At the r²SCAN+rVV10 level, one CH4 molecule in H-containing amorphous SiBCN (8 at.% H, simulated as Si₂₈B₂₄N₅₄C₈H₁₀) (at one cell's bottleneck, in a ring of 5 Si, 3 B, 2 C and 6 N atoms, centred 1.58 Å from the nearest atom of the undisturbed glass, closest contact H to B 1.81 Å, at the transition state) (remark: the glass is a bond-switching model; for the intact gas, which may also react with the glass) shows a Bader charge of the molecule of -0.02 e, a longest bond length in the molecule of 1.095 Å, a largest displacement of an atom of the glass of 1.13 Å and a strain energy of the glass of 0.70 eV.

At the r²SCAN+rVV10 level, one HF molecule in SiO₂ with an amorphous structure (at the top of the barrier for crossing a ring of 8 Si and 8 O at one periodic cell's bottleneck, centred 2.17 Å from the nearest atom of the undisturbed structure, closest gas–glass contact H–O 1.58 Å) (remark: a learned potential made the glass) shows a Bader charge of the molecule of -0.05 e, a bond length in the molecule of 0.948 Å, a largest displacement of an atom of the glass of 0.37 Å and a strain energy of the glass of 0.22 eV.

According to r²SCAN+rVV10, one NH3 molecule in a-Si:H supercell of composition H₁₂Si₁₀₈ (hydrogen atomic fraction 10%) (at one cell's bottleneck, in a ring of 12 Si atoms, centred 2.25 Å from the nearest atom of the undisturbed glass, closest contact H to H 1.79 Å, at the transition state) (remark: a learned potential made the glass; bonds of the glass change; for the intact gas, which may also react with the glass; another electronic state may be lower; a lower path may be missing) has a Bader charge of the molecule of -0.03 e, a longest bond length in the molecule of 1.024 Å, a largest displacement of an atom of the glass of 4.37 Å, a strain energy of the glass of 1.74 eV and a strain energy that stays once the gas is removed of 0.79 eV.

According to r²SCAN+rVV10, one NO molecule in organosilicate glass (SiCOH) with CH3/Si = 1/3 (Si₃₀C₁₀O₅₅H₃₀ model) (at the saddle point of the hop through one cell's limiting aperture, centered 1.45 Å from the closest atom of the undeformed glass, nearest contact N–H 2.37 Å) (remark: the glass is a bond-switching model; the search can miss sites where the gas takes an electron or reacts) has a Bader charge of the molecule of -0.03 e, a share of the free molecule's spin that stays on it of 0.97, a bond length in the molecule of 1.166 Å, a largest displacement of an atom of the glass of 1.09 Å and a strain energy of the glass of 0.41 eV.

At the r²SCAN+rVV10 level, one HCl molecule in Si₃₆F₈O₆₈ model of FSG (SiOF) containing 7 atom % F (most favorable site in one cell, center to nearest glass atom 3.09 Å before insertion, shortest contact after insertion 2.14 Å for H–O, no thermal motion) (remark: the glass is a bond-switching model) shows a Bader charge of the molecule of 0.01 e, a bond length in the molecule of 1.289 Å, a largest displacement of an atom of the glass of 0.30 Å and a strain energy of the glass of 0.02 eV.

At the r²SCAN+rVV10 level, one NO molecule in low-k organosilicate glass (SiCOH) with a 2:3 CH3:Si ratio (Si₂₇C₁₈O₄₅H₅₄ supercell) (most favorable site in one cell, center to nearest glass atom 2.71 Å before insertion, shortest contact after insertion 2.61 Å for O–H, no thermal motion) (remark: the glass is a bond-switching model; the search can miss sites where the gas takes an electron or reacts) shows a Bader charge of the molecule of -0.02 e, a share of the free molecule's spin that stays on it of 0.99, a bond length in the molecule of 1.166 Å, a largest displacement of an atom of the glass of 0.59 Å and a strain energy of the glass of 0.01 eV.

At the r²SCAN+rVV10 level, one Cl2 molecule in hydrogenated amorphous silicon carbonitride (SiCN:H) with 39% H (modelled as Si36N22C28H54) (at one cell's lowest site, centred 2.8 Å from the nearest atom of the undisturbed glass, closest contact Cl to N 2.21 Å, at rest) (remark: the glass is a bond-switching model; for the intact gas, which may also react with the glass; the gas is partly an ion, which semilocal DFT favours) shows a Bader charge of the molecule of -0.37 e, a bond length in the molecule of 2.203 Å, a largest displacement of an atom of the glass of 0.19 Å and a strain energy of the glass of 0.17 eV.